Calculated properties

| Crystal | Symmetry | System | Theory | Remark | Result |
|---|---|---|---|---|---|
| AlSb | F-43m | holes | r2SCAN with spin–orbit coupling | - | absolute Seebeck coefficient S(T = 600 K) at doping level N = 1e+18 cm⁻³ 534 μV/K; absolute Seebeck coefficient S(T = 600 K) at doping level N = 1e+19 cm⁻³ 338 μV/K; absolute Seebeck coefficient S(T = 600 K) at doping level N = 1e+20 cm⁻³ 162 μV/K; absolute Seebeck coefficient S(T = 600 K) at doping level N = 1e+21 cm⁻³ 62 μV/K |
| ekanite (Ca2ThSi8O20) | - | - | r2SCAN | - | static εr 6.8 |
| Zr2CSb | P63/mmc | - | PBEsol with spin–orbit coupling | - | ωp 5.0 eV; Fermi velocity vF (rms) 0.57 ×10⁶ m/s; ω_log 17 meV; ħω̄_2 28 meV; λ⟨(ħω)²⟩ 390 meV²; phonon energy ħω where cumulative λ(ω) reaches λ/2 17 meV |
| In3CrF6 | R-3, rhombohedral | - | r2SCAN+U | - | volume 16.5 Å3/atom |
| UO2Br | Cmcm, orthorhombic | - | r2SCAN+rVV10 | - | formation energy -2.95 eV/atom |
| Cu4MnSi2S7 | C2, monoclinic | - | r2SCAN | - | mean vibrational wavenumber of the Cu sublattice 116 1/cm; mean vibrational wavenumber of the Mn sublattice 156 1/cm; mean vibrational wavenumber of the Si sublattice 372 1/cm; mean vibrational wavenumber of the S sublattice 283 1/cm |
| Ba3Ge2B6O16 | P-1, triclinic | hole-type charge carriers | r2SCAN with spin–orbit coupling | The holes are so heavy that they may hop rather than move in bands, which the calculation assumes | absolute Seebeck coefficient S(T = 300 K) at doping level N = 1e+18 cm⁻³ 722 μV/K; absolute Seebeck coefficient S(T = 300 K) at doping level N = 1e+19 cm⁻³ 524 μV/K; absolute Seebeck coefficient S(T = 300 K) at doping level N = 1e+20 cm⁻³ 326 μV/K; absolute Seebeck coefficient S(T = 300 K) at doping level N = 1e+21 cm⁻³ 133 μV/K |
| Pd17Se15 | Pm-3m, cubic | - | r2SCAN | - | mean vibrational wavenumber of the Pd sublattice 126 1/cm; mean vibrational wavenumber of the Se sublattice 172 1/cm |
| Sr2CaBN3 | P4/mmm, tetragonal | - | HSE06 with spin–orbit coupling | - | a-axis electrical conductivity per relaxation time σ/τ of the undoped material at 900 K 0.00020 ×10¹⁸ per Ω m s; undoped electrical conductivity over relaxation time along the c axis at 900 K 0.00023 ×10¹⁸ per Ω m s |
| Ca(HSeO3)2·H2O | P-1, triclinic | - | r2SCAN | - | frequency of the highest phonon mode 3493 1/cm; zone-center wavenumber νLO of the highest longitudinal mode 3493 1/cm; arithmetic mean of the phonon frequencies 725 1/cm; Debye characteristic temperature from the first moment of the phonon spectrum 1392 K; largest gap in the phonon spectrum 751 1/cm; vibrational zero-point energy 134.9 meV/atom |
| CuCoO3 | R-3, rhombohedral | temp. 300 K | r2SCAN+U | - | lattice thermal conductivity (κl) along [100] 36 W m⁻¹ K⁻¹; lattice thermal conductivity along [010] 36 W m⁻¹ K⁻¹; κL,c 39 W m⁻¹ K⁻¹ |
| NbRhSn | F-43m, cubic | conduction electrons | r2SCAN with spin–orbit coupling | The undoped crystal's own electrons and holes change the coefficient by 10 μV/K or more up to 10¹⁸ per cm³ at 900 K, and the second set's often at heavier doping and lower temperature too. Those values hang on the gap, and on giving electrons and holes the same relaxation time. HSE06 gives these bands a gap of 1.28 eV | absolute Seebeck coefficient S(T = 300 K) at doping level N = 1e+18 cm⁻³ -434 μV/K; absolute Seebeck coefficient S(T = 300 K) at doping level N = 1e+19 cm⁻³ -241 μV/K; absolute Seebeck coefficient S(T = 300 K) at doping level N = 1e+20 cm⁻³ -88 μV/K; absolute Seebeck coefficient S(T = 300 K) at doping level N = 1e+21 cm⁻³ -26 μV/K |
| Ag2CdSiO4 | I-4, tetragonal | - | r2SCAN | - | square of the largest thickness-shear coupling factor k 4.0 %; maximum effective transverse piezoelectric stress constant of a clamped thin film 0.89 C/m2; maximum piezoelectric energy-harvesting figure of merit (FOM) 3.9 GPa |
| o-zirconium(IV) nitride | - | - | r2SCAN | - | Fröhlich electron-phonon coupling parameter for holes 1.09; E_bind of the hole polaron 80 meV; polaron effective mass mp* (holes) 0.97 m_0; average ħω_LO 73 meV |
| layered double perovskite Cs4CdSb2Cl12 | - | - | r2SCAN+rVV10 | - | vibrational Helmholtz free energy at 50 K 19 meV/atom; vibrational Helmholtz free energy at 100 K 10 meV/atom; vibrational Helmholtz free energy at 200 K -21 meV/atom; vibrational Helmholtz free energy at 298 K -64 meV/atom; vibrational Helmholtz free energy at 600 K -239 meV/atom; vibrational Helmholtz free energy at 1000 K -531 meV/atom |
| BaCuScSe3 | Cmcm, orthorhombic | - | r2SCAN | - | single-axis rms displacement u_rms (Ba, 298 K) 0.107 Å; single-axis rms displacement u_rms (Cu, 298 K) 0.119 Å; single-axis rms displacement u_rms (Sc, 298 K) 0.096 Å; single-axis rms displacement u_rms (Se, 298 K) 0.092 Å |